Simulation summary

aluminium diboride (AlB2) (space group P6/mmm) was studied in AM05, where its volume equals 8.4 Å³ per atom.